{"formula": "As1 Fe2 Pt2 Sb3 Zr4", "sg": "C2, #5", "xc": "GGA-PBEsol", "mixing energy relative to Zr₂FePtSb₂ and Zr₂FePtAs₂ in the I-42d structure [meV/atom]": 14.28}